Relaxed structures from a DFT study of Al on Hf's site near the interface of amorphous HfO2 on amorphous Al2O3

They can include metastable forms and reference structures, such as a clean host or a free molecule. Learned potentials proposed many of the starting structures, and made any amorphous part.

A periodic cell (Al105Hf79O316, net moment 1 μB), relaxed in HSE06:
500
Lattice="11 11 0 -11 11 0 0 0 23.3476" pbc="T T T"
Al -3.217 5.757 0.004
Al 3.308 7.187 0.049
Al 3.321 18.182 0.016
O 0.763 15.539 0.143
O 0.751 4.551 0.189
Hf 0.05 17.576 0.224
Hf 0.024 6.6 0.347
Hf 1.191 9.527 0.315
Hf 1.207 20.532 0.328
Hf -6.298 13.301 0.422
Hf 4.686 13.256 0.438
O -1.327 3.09 0.511
O 3.755 5.473 0.548
O -8.592 11.209 0.516
O 2.415 11.194 0.515
O -1.331 14.094 0.504
O 3.764 16.475 0.53
O -3.855 7.292 0.622
O 7.13 7.286 0.596
Hf -2.819 12.841 0.796
Hf 8.17 12.852 0.803
Hf -6.438 10.011 0.986
Hf 4.489 10.015 1.032
Hf -2.929 8.979 1.109
Hf 8.065 8.959 1.079
O -0.957 19.233 1.142
O 1.742 7.648 1.2
O -0.956 8.274 1.228
O 1.739 18.633 1.158
O -6.565 7.834 1.333
O 4.413 7.828 1.373
O -2.374 11.002 1.495
O 8.575 10.992 1.471
O -3.554 5.004 1.607
O -3.543 16.004 1.571
O 0.994 1.969 1.686
O 0.98 12.968 1.659
O 6.306 9.827 1.82
Hf -5.639 5.806 1.855
Hf 5.316 5.82 1.88
O -4.672 9.863 1.867
O -0.876 5.601 2.025
O -6.577 12.136 1.985
O 4.408 12.089 1.998
O -5.942 14.747 1.953
O 5.043 14.734 1.952
O -0.8 16.67 2.001
Hf 0.091 14.798 2.134
Hf 0.053 3.782 2.166
O 0.82 10.039 2.273
O 0.858 20.878 2.329
O -7.59 9.936 2.607
O -3.922 12.777 2.604
O 7.067 12.768 2.621
O 3.345 9.909 2.688
Hf -8.659 11.718 2.726
Hf 2.232 11.706 2.771
Hf 2.926 18.995 3.049
O 1.598 4.496 3.079
Hf 2.815 7.981 3.124
O 1.631 15.406 3.089
Hf -0.317 19.32 3.123
O 8.434 9.03 3.16
O -2.588 9.099 3.213
Hf -2.561 5.3 3.35
O 3.842 6.256 3.345
Hf -0.426 8.749 3.278
Hf -2.557 16.273 3.285
O 3.915 17.263 3.318
Hf 7.367 10.888 3.369
O -1.481 3.482 3.534
O -4.402 6.489 3.501
Hf -3.561 10.953 3.473
O -1.438 14.516 3.506
O -4.404 17.448 3.511
Hf -5.685 13.586 3.64
Hf 5.291 13.63 3.653
O 1.213 18.194 3.693
O 1.001 7.479 3.782
O -7.523 12.814 4.097
O 3.453 12.816 4.082
O -1.567 7.058 4.166
O -1.583 17.961 4.166
O -3.946 3.949 4.318
O -3.873 14.993 4.347
O -9.744 11.808 4.421
O 8.96 11.546 4.47
O -1.951 11.622 4.524
O 1.183 11.859 4.493
Hf 2.673 5.015 4.633
O -6.423 15.204 4.581
O 4.494 15.21 4.62
Hf 2.608 16.189 4.619
Hf 7.47 7.929 4.727
O 6.355 9.719 4.733
Hf -3.5 7.931 4.769
O -7.71 8.538 4.912
O -4.515 9.783 4.896
O 3.227 8.427 5.014
O -0.254 9.572 5.029
Hf -2.54 13.541 5.042
Hf 8.363 13.489 5.015
O -0.243 20.129 4.961
O -4.496 12.541 5.104
O 6.439 12.514 5.126
O 1.858 3.418 5.526
Hf 10.753 11.079 5.468
Al -0.266 11.321 5.502
Hf -5.283 5.541 5.613
O 1.945 14.544 5.626
Hf -5.195 16.523 5.6
O -3.222 5.985 5.681
O 5.743 7.527 5.838
O -3.218 17.072 5.787
O -5.186 7.569 5.907
O 1.421 6.033 5.991
Hf -0.422 7.154 5.994
Hf 4.655 9.235 6.018
Hf -8.387 12.544 6.05
Hf 2.629 12.618 5.958
O 1.282 17.053 6.041
O -0.891 5.083 6.059
Hf -6.335 9.248 6.072
O -6.812 11.223 6.057
O 4.146 11.212 6.089
O -0.964 16.075 6.116
Hf -0.511 18.193 6.088
O -0.714 2.053 6.17
O 8.578 8.599 6.227
O -0.657 13.085 6.176
O -2.341 8.514 6.267
O 3.796 16.922 6.413
O 3.89 5.591 6.638
O -9.601 10.967 6.801
O -6.741 13.744 6.826
O -2.877 3.153 6.877
O 1.366 11.24 6.904
O -2.843 14.165 6.905
Hf 0.632 4.058 6.982
O 4.364 13.758 7.007
Hf 0.578 15.133 6.968
O 0.939 8.241 7.224
Hf -5.388 12.232 7.224
Hf 5.622 12.179 7.204
O -1.141 10.723 7.341
O 0.893 19.2 7.314
Hf -2.544 5.093 7.43
O 9.896 10.615 7.404
O -4.723 4.964 7.471
Hf -3.078 9.869 7.478
O 7.709 11.788 7.504
O -4.686 15.962 7.497
Hf -2.576 16.094 7.521
Hf 2.516 6.927 7.647
Hf 7.938 9.808 7.606
O -3.339 11.861 7.585
Hf 2.522 17.951 7.645
O 5.893 10.037 7.687
O -5.137 10.123 7.706
O 1.608 2.374 7.811
O -1.301 6.83 7.823
O 3.744 8.592 7.827
O 1.631 13.267 7.807
O -7.315 8.688 7.852
O -1.413 17.911 7.871
Hf -1.594 1.782 8.061
Hf -1.591 12.785 8.069
O 1.631 5.178 8.313
Hf 0.546 9.938 8.286
Hf -6.377 15.147 8.272
O -0.934 3.798 8.389
O -0.9 14.799 8.424
O 1.521 16.278 8.366
Hf 0.642 20.938 8.368
Hf 4.923 14.976 8.63
O 3.953 11.676 8.731
O -7.121 11.81 8.651
O -5.151 13.555 8.824
O 6.026 13.294 8.939
O 4.069 5.953 9.304
O -2.701 9.198 9.261
O 4.163 16.82 9.314
O -0.021 0.806 9.362
O 8.423 9.233 9.398
Hf 4.332 9.782 9.413
Hf -6.71 9.957 9.441
O 0.022 11.787 9.377
O -2.663 5.471 9.475
Hf -8.8 12.657 9.614
O 3.156 14.412 9.568
O -2.6 16.464 9.564
O 3.24 3.492 9.677
O 2.117 10.239 9.679
O -8.88 10.365 9.732
Hf 2.281 12.496 9.653
O 1.901 7.213 9.76
Hf -1.638 7.319 9.798
O -0.126 8.753 9.837
Hf -1.552 18.305 9.889
O 2.274 18.255 9.884
O 0.025 19.655 9.918
O -2.138 2.181 9.971
O -5.256 8.491 10.026
O -2.104 13.176 9.987
O 5.871 8.376 10.052
Hf 2.235 16.176 10.244
Hf 2.184 5.237 10.269
O -5.148 11.038 10.401
O 0.785 3.807 10.543
Hf -1.449 4.064 10.498
O 5.838 10.849 10.489
Hf -1.385 15.026 10.542
O 0.8 14.811 10.588
Hf -6.498 7.135 10.841
Hf -5.526 13.065 10.769
O 5.587 14.916 10.791
Hf 4.728 6.976 10.917
Hf 5.628 12.819 10.882
O -0.561 6.059 10.994
Hf -3.778 9.648 11.015
O -5.458 15.086 10.968
O -0.466 17.039 11.025
O 3.601 8.709 11.093
Hf 7.299 9.582 11.109
Hf 1.472 8.771 11.205
O -7.405 8.953 11.222
O -7.343 12.473 11.238
Hf -0.813 0.864 11.288
Hf -0.767 11.802 11.297
O 3.731 12.474 11.263
O -2.672 7.883 11.436
Hf 1.506 19.89 11.364
O -2.556 18.871 11.539
O 1.247 1.464 11.591
O 1.326 12.428 11.579
O -2.703 11.238 11.738
O 8.242 11.29 11.767
O -2.794 4.432 12.015
Al -4.527 4.727 12.044
O 3.195 5.998 11.958
O -4.891 6.472 11.988
O 3.198 16.932 11.992
O -0.86 2.731 12.082
O 6.273 6.462 12.114
O 0.05 10.074 12.082
O -0.798 13.66 12.109
O -2.683 15.408 12.097
O -0.025 21.123 12.099
Al 0.845 3.196 12.218
Al 0.895 14.16 12.234
Al -4.407 15.698 12.157
O -4.536 13.067 12.607
Al -0.291 6.272 12.745
Al -8.287 12.219 12.734
O 6.478 13.07 12.706
O 1.099 7.426 12.784
Al 2.761 12.2 12.762
Al -0.231 17.248 12.777
O 1.122 18.44 12.822
Al -3.55 7.335 12.92
O -4.195 9.097 12.949
O 6.896 9.079 13.037
Al -3.422 18.322 13.037
O 0.614 4.785 13.095
O 0.643 15.748 13.125
O -8.887 10.464 13.219
O 2.157 10.497 13.272
Al -2.874 12.315 13.274
Al 8.126 12.341 13.331
O 2.213 2.926 13.35
O 2.247 13.889 13.378
O -1.966 6.337 13.531
Al 2.729 6.636 13.6
O -6.779 11.668 13.647
O -1.883 17.32 13.601
Al 2.748 17.596 13.621
O 4.286 11.639 13.657
O -1.153 11.697 13.657
O 9.834 11.758 13.664
O -4.445 4.581 13.839
Al -2.656 4.552 13.948
Al 0.368 10.64 13.866
Al -10.669 10.679 13.872
O -4.356 15.563 13.928
O -7.472 8.199 13.987
O 3.551 8.204 13.991
Al -2.568 15.515 14.023
Al -5.369 12.563 14.12
Al 5.646 12.549 14.21
O -2.364 2.825 14.281
Al -7.427 10.031 14.258
Al 3.591 10.029 14.291
O -2.354 13.765 14.28
O 4.394 5.863 14.444
O -3.991 11.47 14.464
O 7.041 11.476 14.54
O 4.367 16.87 14.474
Al -4.178 9.706 14.621
Al 1.513 4.099 14.671
O -4.261 7.314 14.704
Al 6.843 9.711 14.693
Al 1.505 15.079 14.691
O 6.779 7.297 14.773
O 0.861 1.205 14.89
Al -0.78 2.128 14.913
O 0.86 12.187 14.914
Al -0.778 13.078 14.903
Al -6.115 7.543 15.005
Al 4.905 7.524 15.011
O 1.959 5.849 15.055
Al -5.613 15.604 15.131
Al 5.376 15.615 15.129
O 1.948 16.833 15.071
O -0.17 9.616 15.209
O -0.19 20.643 15.21
O -0.168 3.816 15.348
O -5.83 9.507 15.272
O 5.184 9.496 15.299
O -5.775 13.789 15.367
O 5.227 13.803 15.402
O -0.187 14.795 15.353
O -2.785 9.176 15.584
O 8.227 9.18 15.653
O -2.59 5.204 15.779
O -7.931 10.819 15.778
O 3.096 10.834 15.803
O -2.554 16.184 15.827
Al -2.804 7.298 15.854
Al -2.788 18.308 15.927
O 2.399 3.205 15.98
Al -8.807 12.355 16.033
O 2.394 14.197 16
Al 2.187 12.349 16.055
O -1.031 7.075 16.189
O -1.022 18.083 16.236
Al -1.684 10.396 16.337
O -1.368 12.188 16.313
O 9.635 12.223 16.316
Al -0.766 5.188 16.43
Al 9.325 10.425 16.363
Al 0.05 8.443 16.505
Al -0.753 16.174 16.454
Al 0.053 19.462 16.505
O -6.693 7.343 16.669
O 4.317 7.332 16.67
Al 2.267 6.261 16.801
Al 2.275 17.259 16.806
O -5.156 15.878 16.878
O 5.843 15.894 16.876
Al -6.66 10.318 16.998
Al 4.347 10.323 17.028
Al -5.497 13.4 17.143
O 1.621 7.923 17.16
Al 5.513 13.408 17.173
O 1.623 18.925 17.15
Al -3.37 4.683 17.327
O 0.715 5.516 17.349
Al -3.377 15.653 17.337
O -5.697 11.728 17.361
O 5.322 11.733 17.363
O -3.752 13.845 17.354
O 7.251 13.867 17.365
O 0.732 16.501 17.356
O -3.641 7.166 17.463
O -3.647 18.161 17.502
O -0.655 9.689 17.628
O -2.994 10.962 17.596
O 8.024 10.99 17.62
Al -2.497 12.638 17.554
Al 8.513 12.669 17.568
O -0.635 20.717 17.632
O -8.529 12.561 17.742
Al 2.53 3.397 17.776
Al -5.384 7.621 17.797
Al 5.61 7.625 17.81
O 2.491 12.557 17.761
Al 2.538 14.397 17.789
O -1.424 4.402 17.936
O 3.182 5.18 17.884
O 3.195 16.18 17.895
O -5.486 9.336 18.007
O 5.528 9.342 18.028
O -1.392 15.38 17.962
O -8.045 10.086 18.201
O 2.954 10.072 18.216
Al 4.888 4.985 18.443
O -6.599 14.174 18.398
O 4.412 14.177 18.422
Al 4.903 15.989 18.454
Al 2.104 8.66 18.702
Al -4.154 10.266 18.681
Al 6.87 10.268 18.697
Al 2.117 19.67 18.682
O 1.162 3.561 18.952
Al 0.152 5.066 19.034
O 1.175 14.551 18.96
Al 0.157 16.048 19.035
O -1.869 2.075 19.137
O -3.391 5.143 19.068
O -1.874 13.045 19.123
O -3.38 16.123 19.069
O -5.678 6.59 19.168
O 5.303 6.587 19.169
Al -0.312 10.379 19.231
Al -8.315 11.527 19.246
Al -0.301 21.395 19.238
Al -2.997 6.991 19.265
Al 2.683 11.514 19.262
Al -2.989 17.974 19.272
O -1.278 6.901 19.526
O -3.372 8.874 19.495
O 7.664 8.876 19.495
O -1.271 17.885 19.515
Al -2.19 3.86 19.59
O 0.852 11.639 19.557
O -10.141 11.652 19.565
Al -2.176 14.836 19.581
O 0.665 8.991 19.691
O 0.679 20 19.669
O 3.057 18.938 19.947
O 1.111 6.268 19.984
O 3.047 7.935 19.967
O 1.121 17.264 19.964
O -4.301 11.438 20.086
O 6.707 11.443 20.094
Al 1.002 2.328 20.204
Al 1.004 13.313 20.203
O -8.247 13.015 20.28
O 2.754 13.002 20.294
O -5.657 15.449 20.26
O 5.354 15.451 20.282
O -1.56 10.778 20.383
O 9.453 10.804 20.388
Al -7.032 14.239 20.397
Al 3.979 14.224 20.399
Al 0.01 18.568 20.449
Al -0.005 7.563 20.493
O -7.219 10.664 20.534
O 3.774 10.656 20.548
Al -2.738 12.28 20.521
Al 8.263 12.3 20.53
O -0.745 4.253 20.552
O -0.736 15.228 20.551
Al 2.681 6.335 20.813
O -3.168 14.04 20.846
Al 2.696 17.328 20.78
O 7.827 14.057 20.86
Al -5.268 6.107 20.983
Al 5.715 6.107 20.973
O -3.736 7.004 20.996
O -3.742 17.998 20.987
O 2.98 4.56 21.143
Al -7.018 8.91 21.142
O 2.989 15.552 21.124
Al -3.751 8.74 21.209
Al 7.257 8.736 21.198
Al 3.984 8.902 21.155
Al -5.716 11.322 21.247
Al 5.287 11.305 21.255
O -5.939 13.267 21.426
O 5.067 13.254 21.434
O -5.337 9.395 21.535
O 5.671 9.387 21.499
Al -4.61 14.503 21.634
O -6.67 6.986 21.712
O 4.323 6.985 21.729
Al 6.383 14.506 21.659
O 0.494 2.462 21.918
O 0.493 13.438 21.912
Al -1.458 10.636 22.128
Al 9.541 10.65 22.132
O 0.058 8.106 22.208
O 0.073 19.105 22.156
O -2.518 12.022 22.3
O 8.48 12.034 22.307
Al -0.618 3.922 22.368
O -4.589 5.12 22.416
O -2.624 9.334 22.448
O 8.387 9.333 22.428
Al -0.621 14.888 22.353
O -4.601 16.112 22.387
O 1.951 17.373 22.427
O 1.937 6.382 22.461
O -1.548 5.576 22.75
O -1.558 16.557 22.722
O -7.865 8.991 22.784
O 3.135 8.988 22.802
Al 2.497 4.602 22.918
O -10.927 10.972 22.884
O 0.085 10.971 22.851
Al 2.52 15.59 22.897
O -5.814 11.408 23.024
O 5.166 11.372 23.033
O 2.831 2.84 23.245
O 2.835 13.828 23.235
Al 1.352 1.605 23.289
Al 1.362 12.585 23.275
O -4.371 13.739 23.293
O 6.611 13.731 23.311
Al -3.233 16.755 23.314

A periodic cell (Al105Hf79O316, charge -1), relaxed in HSE06:
500
Lattice="11 11 0 -11 11 0 0 0 23.3476" pbc="T T T"
Al -3.222 5.737 0.01
Al 3.305 7.176 0.049
Al 3.315 18.171 0.024
O 0.755 15.531 0.143
O 0.75 4.535 0.185
Hf 0.04 17.566 0.246
Hf 0.023 6.581 0.34
Hf 1.183 9.513 0.313
Hf 1.199 20.52 0.332
Hf -6.302 13.281 0.426
Hf 4.676 13.255 0.448
O -1.333 3.074 0.514
O 3.756 5.461 0.544
O -8.594 11.195 0.519
O 2.405 11.181 0.516
O -1.337 14.085 0.502
O 3.758 16.46 0.526
O -3.857 7.279 0.604
O 7.128 7.272 0.602
Hf -2.822 12.829 0.797
Hf 8.157 12.844 0.809
Hf -6.46 9.998 0.993
Hf 4.475 10.007 1.033
Hf -2.94 8.963 1.091
Hf 8.051 8.952 1.078
O 1.74 7.634 1.19
O -0.967 8.247 1.209
O 1.734 18.625 1.165
O -0.97 19.227 1.151
O -6.577 7.82 1.343
O 4.407 7.823 1.371
O -2.378 10.985 1.474
O 8.572 10.985 1.469
O -3.565 4.987 1.608
O -3.552 15.994 1.599
O 0.992 1.958 1.686
O 0.971 12.962 1.654
O -4.678 9.849 1.83
O 6.296 9.825 1.813
Hf -5.66 5.784 1.871
Hf 5.314 5.802 1.888
O -0.879 5.586 2.02
O -6.581 12.112 1.985
O 4.392 12.093 2.013
O -5.948 14.728 1.954
O 5.023 14.718 1.962
O -0.822 16.644 2.002
Hf 0.082 14.79 2.143
Hf 0.043 3.769 2.171
O 0.804 10.005 2.27
O 0.841 20.891 2.323
O -7.604 9.918 2.626
O -3.921 12.761 2.602
O 7.037 12.751 2.61
O 3.335 9.902 2.687
Hf -8.659 11.713 2.733
Hf 2.209 11.694 2.78
O 1.592 4.476 3.077
Hf 2.813 7.971 3.122
O 1.632 15.43 3.059
Hf 2.897 18.977 3.071
Hf -0.356 19.367 3.141
O 8.42 9.031 3.163
O -2.604 9.069 3.187
O 3.831 6.243 3.333
Hf -0.442 8.691 3.255
Hf -2.568 16.258 3.331
O 3.887 17.247 3.321
Hf -2.576 5.284 3.358
Hf 7.354 10.885 3.373
O -1.491 3.471 3.542
O -4.422 6.465 3.493
Hf -3.577 10.923 3.455
O -1.438 14.496 3.521
O -4.424 17.438 3.522
Hf -5.67 13.586 3.653
Hf 5.24 13.583 3.662
O 1.157 18.229 3.708
O 1.004 7.439 3.756
O -7.516 12.812 4.098
O 3.406 12.781 4.117
O -1.584 7.037 4.154
O -1.584 17.967 4.169
O -3.882 14.949 4.348
O 7.041 14.934 4.321
O -9.744 11.813 4.424
O -1.972 11.54 4.518
O 8.947 11.549 4.472
O 1.118 11.824 4.453
Hf 2.666 5.012 4.627
O -6.424 15.207 4.576
O 4.488 15.186 4.616
Hf 2.615 16.127 4.628
Hf 7.467 7.925 4.74
O 6.33 9.714 4.721
Hf -3.527 7.913 4.752
O -4.592 9.741 4.808
O -7.735 8.506 4.94
O 3.234 8.409 5.012
O -0.299 9.438 5.049
Hf -2.514 13.475 5.034
Hf 8.339 13.488 5.027
O -0.264 20.154 4.984
O -4.498 12.505 5.107
O 6.417 12.506 5.118
O 1.858 3.416 5.527
Hf 10.746 11.101 5.48
Al -0.241 11.198 5.541
Hf -5.277 5.508 5.631
O 1.888 14.498 5.571
Hf -5.194 16.517 5.602
O -3.225 5.965 5.662
O -3.2 17.032 5.737
O -5.207 7.54 5.893
O 5.75 7.526 5.865
O 1.431 6.027 5.986
Hf -0.413 7.186 6.002
Hf -6.331 9.243 6.049
Hf 4.644 9.251 6.022
Hf 2.49 12.546 6.007
O -0.884 5.102 6.077
O -6.819 11.215 6.06
O 4.109 11.226 6.106
Hf -8.38 12.548 6.055
O -0.897 16.077 6.137
O 1.352 17.052 6.055
Hf -0.446 18.164 6.078
O -0.721 2.065 6.176
O 8.544 8.608 6.238
O -0.677 12.982 6.158
O -2.41 8.517 6.259
O 3.822 16.864 6.451
O 3.9 5.575 6.649
O -9.605 10.978 6.805
O 1.322 11.02 6.759
O -6.724 13.741 6.824
O -2.882 3.17 6.88
O -2.812 14.156 6.877
Hf 0.634 4.067 6.983
O 4.404 13.832 7.029
Hf 0.674 15.119 7.049
Hf -5.372 12.225 7.208
Hf 5.584 12.219 7.207
O 0.939 8.184 7.254
O 0.929 19.198 7.319
Hf -2.532 5.113 7.44
O 9.887 10.629 7.411
O -1.148 10.671 7.363
O -4.689 5.01 7.508
Hf -3.065 9.857 7.517
O 7.694 11.812 7.489
O -4.657 15.956 7.487
Hf -2.53 16.082 7.491
Hf 7.916 9.829 7.603
O -3.323 11.855 7.578
Hf 2.533 6.921 7.652
O -5.126 10.119 7.684
O 5.872 10.059 7.687
Hf 2.576 17.954 7.655
O 1.618 2.381 7.812
O -1.335 6.869 7.819
O 3.734 8.608 7.835
O 1.64 13.399 7.825
O -7.288 8.691 7.857
O -1.393 17.923 7.85
Hf -1.561 12.766 8.049
Hf -1.607 1.792 8.064
O 1.613 5.192 8.325
Hf 0.602 9.948 8.254
Hf -6.342 15.143 8.278
O -0.93 3.801 8.392
O -0.894 14.791 8.415
O 1.529 16.343 8.416
Hf 0.637 20.934 8.363
Hf 4.937 15.014 8.644
O 3.916 11.724 8.694
O -7.11 11.813 8.654
O -5.129 13.541 8.814
O 6.021 13.311 8.951
O 4.091 5.944 9.303
O -2.686 9.198 9.301
O 0.031 11.792 9.346
O 4.157 16.88 9.313
O -0.016 0.812 9.363
O 8.418 9.24 9.388
Hf 4.309 9.833 9.409
Hf -6.699 9.962 9.437
O -2.638 5.473 9.491
O -2.58 16.465 9.54
Hf 2.258 12.611 9.589
Hf -8.795 12.657 9.611
O 3.252 3.49 9.668
O 2.125 10.26 9.676
O -8.876 10.362 9.723
O 3.209 14.489 9.668
O 1.96 7.216 9.78
Hf -1.614 7.333 9.812
O -0.1 8.727 9.848
Hf -1.548 18.31 9.87
O 2.291 18.3 9.949
O 0.024 19.662 9.915
O -2.135 2.186 9.978
O 5.858 8.404 10.042
O -5.242 8.497 10.032
O -2.087 13.171 9.982
Hf 2.202 5.23 10.269
Hf 2.237 16.206 10.29
O -5.127 11.037 10.39
O 0.8 3.802 10.548
Hf -1.436 4.07 10.504
O 5.843 10.878 10.467
Hf -1.384 15.025 10.525
O 0.806 14.809 10.573
Hf -5.514 13.055 10.759
O 5.629 14.945 10.799
Hf 4.706 7.014 10.903
Hf -6.491 7.163 10.861
Hf 5.626 12.847 10.888
O -5.439 15.072 10.943
O -0.541 6.054 11.001
Hf -3.766 9.649 11.033
O -0.457 17.047 11.016
O 3.606 8.755 11.109
Hf 7.29 9.591 11.092
Hf 1.476 8.793 11.2
O -7.379 8.993 11.242
O -7.333 12.471 11.237
O 3.739 12.485 11.248
Hf -0.806 0.862 11.286
Hf -0.756 11.815 11.27
Hf 1.525 19.894 11.357
O -2.649 7.889 11.459
O -2.566 18.872 11.519
O 1.257 1.46 11.591
O 1.323 12.444 11.556
O -2.691 11.243 11.74
O 8.249 11.288 11.767
O -2.77 4.443 12.033
O 3.204 5.998 11.963
O -4.876 6.49 12.006
O 3.225 16.941 12.019
O -0.85 2.725 12.089
Al -4.502 4.749 12.054
O 6.255 6.474 12.094
O 0.048 10.09 12.079
O -0.8 13.667 12.105
O -2.686 15.421 12.082
Al -4.412 15.713 12.134
O -0.019 21.123 12.099
Al 0.855 3.193 12.221
Al 0.895 14.159 12.224
O -4.53 13.061 12.602
Al -0.279 6.274 12.749
Al -8.278 12.216 12.731
Al 2.764 12.201 12.729
O 6.489 13.074 12.712
O 1.106 7.433 12.789
Al -0.228 17.257 12.767
O 1.13 18.444 12.827
Al -3.532 7.343 12.935
O -4.186 9.101 12.966
O 6.893 9.083 13.025
Al -3.43 18.328 13.016
O 0.623 4.783 13.1
O 0.655 15.755 13.111
O -8.882 10.465 13.224
O 2.154 10.51 13.268
Al -2.865 12.319 13.268
Al 8.131 12.338 13.332
O 2.223 2.922 13.353
O 2.243 13.885 13.374
O -1.95 6.342 13.55
Al 2.723 6.643 13.595
O 4.29 11.638 13.642
O -1.884 17.328 13.592
Al 2.749 17.604 13.632
O -6.772 11.666 13.65
O -1.154 11.705 13.664
O 9.834 11.751 13.674
O -4.433 4.583 13.849
Al -10.665 10.676 13.869
Al 0.365 10.651 13.86
O -4.36 15.573 13.909
Al -2.643 4.551 13.956
O -7.461 8.2 13.996
O 3.548 8.21 13.991
Al -2.572 15.522 14.004
Al -5.361 12.565 14.115
Al 5.649 12.545 14.204
O -2.358 2.821 14.289
Al -7.421 10.031 14.259
Al 3.591 10.037 14.28
O -2.354 13.776 14.274
O 4.394 5.867 14.444
O -3.982 11.477 14.469
O 7.043 11.471 14.541
O 4.371 16.868 14.493
Al -4.172 9.716 14.632
Al 1.52 4.098 14.671
O -4.253 7.312 14.717
Al 6.845 9.705 14.684
Al 1.509 15.08 14.681
O 6.777 7.303 14.762
O 0.865 1.204 14.89
Al -0.775 2.124 14.914
O 0.855 12.192 14.92
Al -0.779 13.085 14.901
Al -6.106 7.539 15.013
Al 4.902 7.527 15.006
O 1.963 5.85 15.056
Al -5.609 15.609 15.121
Al 5.383 15.608 15.133
O 1.947 16.834 15.073
O -0.167 9.621 15.205
O -0.184 20.641 15.212
O -5.823 9.51 15.281
O 5.186 9.496 15.298
O -0.184 14.802 15.344
O -0.162 3.813 15.351
O -5.768 13.794 15.359
O 5.232 13.792 15.407
O -2.779 9.178 15.59
O 8.231 9.177 15.647
O -2.581 5.2 15.787
O -7.93 10.815 15.78
O 3.108 10.844 15.796
O -2.556 16.189 15.818
Al -2.798 7.298 15.86
Al -2.787 18.304 15.915
O 2.405 3.203 15.981
Al -8.803 12.352 16.031
Al 2.19 12.354 16.046
O 2.397 14.201 15.996
O -1.026 7.075 16.198
O -1.02 18.081 16.233
Al -1.676 10.403 16.333
O -1.368 12.197 16.314
O 9.645 12.22 16.322
Al -0.759 5.185 16.433
Al 9.328 10.422 16.36
Al -0.752 16.176 16.449
Al 0.054 8.446 16.5
Al 0.054 19.46 16.506
O -6.689 7.349 16.677
O 4.31 7.328 16.666
Al 2.276 6.261 16.8
Al 2.274 17.256 16.808
O -5.157 15.879 16.873
O 5.849 15.89 16.878
Al -6.655 10.315 16.996
Al 4.347 10.319 17.023
Al -5.495 13.402 17.135
O 1.622 7.922 17.159
Al 5.516 13.397 17.177
O 1.622 18.922 17.154
Al -3.367 4.674 17.328
O 0.722 5.512 17.35
O -5.698 11.732 17.348
O -3.752 13.849 17.349
Al -3.377 15.659 17.331
O 5.333 11.72 17.391
O 7.254 13.859 17.366
O 0.731 16.499 17.357
O -3.638 7.164 17.468
O -3.649 18.158 17.493
O -0.65 9.694 17.624
O -2.991 10.964 17.596
O 8.024 10.988 17.615
Al -2.498 12.642 17.552
Al 8.519 12.664 17.568
O -0.635 20.713 17.634
O -8.528 12.558 17.742
Al 2.532 3.394 17.776
Al -5.38 7.622 17.803
Al 5.607 7.616 17.805
O 2.495 12.556 17.754
Al 2.54 14.395 17.785
O -1.415 4.394 17.94
O 3.184 5.175 17.885
O 3.195 16.178 17.895
O -5.479 9.339 18.013
O 5.519 9.331 18.022
O -1.394 15.384 17.958
O -8.043 10.08 18.2
O 2.95 10.07 18.208
Al 4.891 4.979 18.443
O -6.595 14.171 18.396
O 4.413 14.173 18.416
Al 4.904 15.985 18.453
Al 2.104 8.658 18.7
Al -4.141 10.261 18.684
Al 6.852 10.278 18.684
Al 2.116 19.666 18.686
O 1.165 3.555 18.951
Al 0.154 5.059 19.033
O 1.174 14.546 18.956
Al 0.158 16.042 19.034
O -1.868 2.066 19.139
O -3.387 5.134 19.067
O -1.877 13.05 19.121
O -3.383 16.125 19.064
O -5.677 6.586 19.167
O 5.302 6.581 19.165
Al -0.311 10.377 19.229
Al -8.316 11.52 19.244
Al -0.304 21.388 19.242
Al -2.992 6.981 19.263
Al 2.683 11.511 19.255
Al -2.994 17.982 19.266
O -1.274 6.887 19.523
O -3.357 8.869 19.491
O 7.652 8.884 19.484
O -1.278 17.896 19.519
Al -2.186 3.852 19.592
O -10.142 11.646 19.563
O 0.853 11.636 19.551
Al -2.18 14.839 19.58
O 0.663 8.986 19.687
O 0.678 19.995 19.676
O 3.055 18.929 19.948
O 1.115 6.262 19.98
O 3.046 7.931 19.966
O 1.115 17.259 19.967
O -4.301 11.435 20.082
O 6.702 11.44 20.096
Al 1.002 2.322 20.205
Al 1.003 13.309 20.201
O -8.246 13.009 20.277
O 2.753 12.998 20.288
O -5.655 15.445 20.264
O 5.349 15.446 20.277
O -1.558 10.784 20.379
O 9.452 10.798 20.394
Al -7.029 14.232 20.397
Al 3.976 14.22 20.398
Al -0.001 7.554 20.489
O -7.226 10.656 20.535
O 3.77 10.652 20.543
Al -2.74 12.282 20.518
Al 8.26 12.291 20.532
O -0.737 15.228 20.549
Al 0.006 18.564 20.459
O -0.74 4.24 20.554
Al 2.684 6.327 20.811
O -3.169 14.041 20.846
Al 2.691 17.323 20.786
O 7.825 14.05 20.859
Al -5.269 6.1 20.983
Al 5.719 6.103 20.976
O -3.738 6.997 20.985
O -3.75 18.004 20.975
O 2.98 4.549 21.141
Al -7.021 8.9 21.143
O 2.982 15.546 21.123
Al -3.75 8.731 21.202
Al 7.251 8.741 21.189
Al 3.981 8.897 21.155
Al -5.718 11.312 21.244
Al 5.28 11.304 21.259
O 5.064 13.248 21.428
O -5.936 13.258 21.423
O -5.336 9.386 21.517
O 5.666 9.387 21.502
Al -4.611 14.498 21.64
O -6.673 6.977 21.713
O 4.323 6.976 21.726
Al 6.38 14.496 21.657
O 0.493 2.447 21.918
O 0.487 13.431 21.908
Al -1.464 10.636 22.125
Al 9.534 10.645 22.139
O 0.061 8.091 22.201
O 0.067 19.097 22.168
O -2.525 12.019 22.294
O 8.471 12.028 22.309
Al -0.62 3.906 22.371
O -4.587 5.11 22.407
O -2.622 9.326 22.433
O 8.378 9.328 22.428
Al -0.626 14.884 22.355
O -4.59 16.108 22.389
O 1.945 17.366 22.431
O 1.937 6.367 22.457
O -1.554 5.556 22.747
O -1.564 16.549 22.726
O -7.868 8.98 22.786
O 3.131 8.978 22.799
O 0.08 10.962 22.846
Al 2.498 4.588 22.917
O -10.93 10.965 22.884
Al 2.51 15.581 22.898
O -5.829 11.391 23.019
O 5.148 11.37 23.037
O -8.169 13.826 23.243
O 2.828 13.818 23.229
Al 1.348 1.59 23.291
Al 1.355 12.574 23.276
O -4.376 13.729 23.295
O 6.601 13.724 23.309
Al -3.231 16.735 23.344
